Calculated properties

Crystal; Space group; System; Method; Remark; Result
W-site-doped 2H-WSe2 (P63/mmc) with an atomic ratio Ta/(W + Ta) of 3.12% (5.0×10²⁰ cm⁻³); -; layered crystal in bulk form, neutral dopant superlattice, r2SCAN+rVV10 cell parameters of the undoped host, SOC excluded; TASK on r²SCAN+rVV10 geometries; not checked against measurements; "energy of the conduction valley at 0.25 of the way from K to H relative to the band edge (undoped host) 0.096 eV; change on doping in the energy of the conduction valley at 0.25 of the way from K to H relative to the band edge 0.016 eV; depth of the valence valley at K below the valence band edge (undoped host) 0.222 eV; change on doping in the depth of the valence valley at K below the valence band edge -0.040 eV"
gas-phase electron-impact dissociative ionization e + RuF(CO)2 → Ru(CO)2⁺ + F + 2e; -; -; PBE0-D3(BJ)//ωB97X-D3(BJ); not checked against measurements; reaction threshold energy from thermochemistry at 0 K 12.23 eV
gas-phase reaction Hf(vinyl)(NMe2)3 → HfH(NMe2)3 + C2H2; -; -; transition-state theory on r²SCAN-D4//PBE0-D3(BJ); "not checked against measurements; the saddle lies below the separated products"; "log10 of the first-order rate coefficient at the high-pressure limit, in s⁻¹, at 200 °C -8.5; log10 of the first-order rate coefficient at the high-pressure limit, in s⁻¹, at 300 °C -4.7; log10 of the first-order rate coefficient at the high-pressure limit, in s⁻¹, at 400 °C -2.0"
a-Al2O3 with a surface OH coverage of 7.2 per nm²; -; "MoO2Cl2 adsorbed on a full inhibitor layer of iodoethane (bound by EtI + H* → C2H5* + HI; 4.5 per nm²), less one molecule per cell,, in-plane cell area 1.11 nm²"; r²SCAN+rVV10; "not checked against measurements; one patch of a glass that a learned potential made; the slab has a lower form"; E_ads of the molecule (negative = bound) -1.18 eV
gaseous Sr(allyl)2⁻; -; doublet, anion of: bis(allyl)strontium; ωB97X-D3(BJ); -; zero-point energy 3.682 eV
Ru(0001) (clean surface); -; "reaction HfI4 → HfI3* + I* at a full inhibitor layer of acetic acid (bound by AcOH → C2H3O2* + ½ H2; 7.6 per nm²), 1.57 nm² surface unit cell, gas-phase pressure of 10 Pa"; transition-state theory on r²SCAN+rVV10; "not checked against measurements; from a constrained structure, not a true saddle; the inhibitors move aside, over an unknown barrier; the top may be a constrained point on the way into the layer; with estimated vibrations"; "Arrhenius activation energy of the surface reaction starting from the adsorbed state at 250 °C 1.01 eV; base-10 logarithm of the Arrhenius A factor for reaction from the adsorbed precursor state in s⁻¹ at 250 °C 13.0; log10 k_fwd (k_fwd in s⁻¹, adsorbed reactant) at 250 °C 3.3; log10 of the reverse rate constant in s⁻¹ at 250 °C -4.1; log10 of the reaction probability per surface collision at 250 °C -10.9"
amorphous In-Ga-Zn-O (In:Ga:Zn = 3:2:1); -; "O atom (bonded to 2 Ga and 1 Zn; 2.47 Å from the defect) at interstitial H (charge -1; as H on metal; nearest metals Ga at 1.8 Å, In at 2.0 Å, Zn at 2.4 Å, In at 2.5 Å and Ga at 2.8 Å)"; r2SCAN; "not checked against measurements; a learned potential made the glass; usually not the lowest form at this charge; includes a lasting rearrangement of the glass; without the cell's charged background, about 0.2 eV higher per unit of positive charge; with the core hole its sign may differ"; "initial-state O 1s core-level shift (CLS) from the mean O binding energy in the defect-free film -0.53 eV; initial-state chemical shift of the O 1s XPS binding energy from the same atom's defect-free value -0.15 eV"
substitutional Br (Si site, 4.2 Å deep) in Si-terminated RhSi(011) (MnP prototype); -; cell edges b₀ < a₀ < c₀; rev-vdW-DF2; a whole plane shifted sideways, so it may depend on the slab's size; "z(Br) − z(top atoms of clean surface) -4.16 angstrom; Br off-centering distance 0.28 angstrom; nearest Br–Rh separation 2.54 angstrom; nearest Br–Si separation 2.90 angstrom; Bader charge of the bromine atom -0.20 e; maximum host-atom displacement 0.46 angstrom"
quartz (SiO2); #154; Na interstitial defect, M_tot = 1 μ_B at q = 0, M_tot = 0 μ_B at q = -1, metastable state at q = 0; HISS; "one charge is never the lowest (negative U); from an extrapolated curve; such barriers missed their lab check, and real ones can be far lower"; Eb,p (classical, CC diagram, q = -1 before capture) 2.15 eV
first transition state in the aqueous cleavage of the Si-Si bond of Si(OSiH3)(SiH3)2-SiH3 (a cluster model of silicon under its native oxide) by OH⁻; -; "3 further explicit waters, etchant at 1 mol/L, associative path; at this point: Si-O forms and H transfer"; ωB97M-V/SMD//B3LYP-D4; -; "Wiberg bond index (WBI) for the Si-Si bond to the departing group 0.96; q_IAO(central Si) 0.50 e; IAO charge q(Si) of the leaving atom 0.38 e; Si-O WBO (bond being formed) 0.10"
dissociative electron ionisation of an isolated ZrHF molecule giving neutral ZrF, H⁺ and 2 outgoing electrons; -; -; CCSD(T)//ωB97X-D3(BJ); "not checked against measurements; a ground state's spin is unsure"; reaction threshold energy from thermochemistry at 0 K 16.39 eV
an interstitial O2 molecule in amorphous In2O3; -; at a site beside a void where it rests at charge 0 as a triplet O2 molecule, with O bonded to no metal, and O bonded to In at 2.62 Å, Fermi level at the conduction band minimum, against O2 gas; HSE06; "a learned potential made the glass; not checked against measurements, and a related check on crystals missed; without dispersion; one site in one model"; "defect formation energy, q = 0 1.40 eV; defect formation energy, q = -1 1.40 eV; defect formation energy, q = -2 0.88 eV"